Cu2CdGeTe3S [Cm] was studied in QSGW with the vertex, where its band gap by QSGW with the vertex equals 0.97 eV and its least direct gap by QSGW with the vertex equals 0.97 eV.
La3AgSnSe7 [P6_3] was studied in perturbation theory (r²SCAN), where its electronic permittivity, as AMSET was given it equals 8.1.
cubic antiperovskite lithium oxide bromide was studied in r²SCAN, where its bulk modulus equals 53 GPa.
Within AMSET without the carriers' screening of phonons (r²SCAN's bands fitted to HSE06's, with spin-orbit coupling), MgHgSe2 [I-42d] (temperature: 300, bands: hse06, carriers: holes, doping: 19) is found to have a Seebeck coefficient with 10¹⁹ holes per cm³ at 300 K by AMSET of 346 μV/K, a peak power factor with holes at 300 K by AMSET of 4.1 μW/(cm K²), a peak power factor with holes at 300 K by AMSET along the best axis of 4.3 μW/(cm K²), a ratio of the best axis's peak power factor with holes at 300 K by AMSET to the worst axis's at that doping of 1.1 and a peak figure of merit with holes at 300 K for an assumed lattice of 0.11.
ScInTe3 [Cmc2_1] was studied in HSE06+D3, where its calculated band gap equals 1.01 eV.
Within r²SCAN+rVV10, the (102) surface of LiTlTe [P4/nmm] is found to have a surface energy of 0.34 J/m².
Within Boltzmann equation in r²SCAN, Mg2CdZnSe4 [I-42m] is found to have a share of the lattice thermal conductivity that is tunnelling between modes at 300 K by the Boltzmann equation in r2SCAN of 1.20 %, a ratio of the best direction's lattice thermal conductivity to the worst's at 300 K by the Boltzmann equation in r2SCAN of 1.23, a lattice thermal conductivity in its worst direction at 300 K by the Boltzmann equation in r2SCAN of 6.60 W/(m K), a mean width of the phonons, as a share of their frequency, at 300 K by the Boltzmann equation in r2SCAN of 0.87 % and a mean lattice thermal conductivity in r2SCAN at 300 K of 7.6 W/(m K).
Within G0W0 with spin-orbit coupling, Zn2Sn2SbP3 [C2] is found to have a calculated band gap of 1.01 eV.
HfTiN2 [P6_3/mmc] (temperature: 300, grain: 20) was studied in Boltzmann equation in the hybrid HSE06, where its mean width of the phonons, as a share of their frequency, at 300 K by the Boltzmann equation in HSE06 equals 0.64 % and its share of the lattice thermal conductivity that is tunnelling between modes at 300 K by the Boltzmann equation in HSE06 equals 0.33 %.
NaInSe2 [R-3m] was studied in HSE, where its calculated least direct gap equals 2.12 eV.
Sc5Ga3 [C2/m] was studied in r²SCAN, where its density equals 4.32 g/cm³, its energy above competing phases equals 9 meV/atom, its cohesive energy equals 4.17 eV/atom and its states at Fermi level equals 0.84 per eV per atom.
Within HSE, CsNaS [P4/nmm] is found to have a calculated band gap of 3.61 eV.
Within r²SCAN, Y2Mn2Ni15 [R-3m] is found to have a formation energy of -0.22 eV per atom.
MgTaN2 [R-3m] was studied in r²SCAN, where its formation energy equals -1.27 eV per atom.
spinel zinc indate [Fd-3m] was studied in r²SCANh, where its formation energy equals -1.77 eV per atom.
Experiment gives Co2MnGa (Fm-3m) an ordered moment of 3 μB (L21, for Mn) and a saturation moment per atom of 1.01 μB (cubic Heusler). Heusler Co2MnGa [Fm-3m] was studied in r²SCAN, where its largest atomic moment equals 2.95 μB, its magnetisation equals 1.12 T, its size of the spin polarisation at Fermi level equals 20 % and its lead of parallel spins over the best other order equals 26 meV per magnetic atom.
Within r²SCAN, NiAsO3 [P1] is found to have a net magnetic moment of 0.00 μB per atom.
Within r²SCAN+rVV10, an AgIn3As2S2(001) slab [P-4m2] is found to have a surface energy of 0.37 J/m².
D022 hafnium trialuminide was studied in r²SCAN, where its density equals 6.34 g/cm³, its energy above competing phases equals 14 meV/atom, its cohesive energy equals 4.73 eV/atom and its states at Fermi level equals 0.29 per eV per atom.
sodium heptafluoroniobate(V) (Na2NbF7) [C2/c] was studied in HSE06, on the structure from r²SCAN, where its electronic permittivity in HSE06 equals 2.09.
Within r²SCAN, SrCa3Ni [Pnma] is found to have a formation energy of 0.01 eV per atom.
LiHg2 [I4/mmm] was studied in r²SCAN, where its shear modulus equals 12 GPa and its Young's modulus equals 33 GPa.
Within r²SCAN, an AcGe2(112) slab [I4_1/amd] is found to have a work function of 3.57 eV.
Ba2InOsO6 [Fm-3m] was studied in r²SCAN, where its shear modulus equals 87 GPa and its Young's modulus equals 220 GPa.
Cs3SCl [Pnma] was studied in r²SCAN, where its volume equals 42.7 Å³ per atom.
Y2TiO5 [Pnma] was studied in r²SCAN, where its electronic permittivity equals 5.25, its lowest optical vibration at Γ equals 88 cm⁻¹ and its highest vibration at Γ, with the longitudinal shift equals 699 cm⁻¹.
Within r²SCAN, CoSn [P6/mmm] is found to have a density of 8.61 g/cm³, an energy above competing phases of 56 meV/atom, a cohesive energy of 3.90 eV/atom and a states at Fermi level of 0.49 per eV per atom.
CaPdBi [Pnma] was studied in r²SCAN+rVV10, where its width of the hyperbolic range of photon energy equals 0.00 eV, its chroma C* equals 5, its lightness L* equals 68, its redness a* equals -2, its yellowness b* equals -4 and its least plasma energy over polarisations equals 3.19 eV.
AcAs [Fm-3m] was studied in HSE, where its formation energy equals -1.72 eV per atom.
Within ensemble Monte Carlo (on r²SCAN's valleys corrected by HSE06), MgZn4O5 [P3m1] is found to have a fall of the electrons' velocity between the field of its maximum and twice that field of 21 %, a maximum drift velocity of electrons of 2.26 10⁷ cm/s, a field at which electrons reach 90% of their maximum velocity of 280 kV/cm, an electron mobility along the field by Monte Carlo of 380 cm²/(V s), a field at the electrons' peak velocity of 420 kV/cm and a mean energy of electrons at 100 kV/cm of 0.060 eV.
Within r²SCAN+rVV10, harmonic, Y5SbTe4 [I4/mmm] is found to have a lowest phonon among the waves that double the cell (negative if imaginary) by r2SCAN of 18 cm⁻¹, a highest phonon at Γ without the LO shift by r2SCAN of 200 cm⁻¹, a lowest optical phonon at Γ (negative if imaginary) by r2SCAN of 33 cm⁻¹, a mean phonon frequency by r2SCAN of 116 cm⁻¹, a zero-point energy by r2SCAN of 21.5 meV per atom and a ratio of the lowest phonon gap's upper edge to its lower (1 if there is no gap) by r2SCAN of 1.
MgCo2Mn2O8 [Imm2] was studied in r²SCAN+U, where its free path beyond which half of the heat is carried at 300 K by the Boltzmann equation in r2SCAN+U equals 158.8 nm and its share of the heat-carrying phonons' scattering that is by four-phonon collisions at 300 K by the Boltzmann equation in r2SCAN+U equals 1.9 %.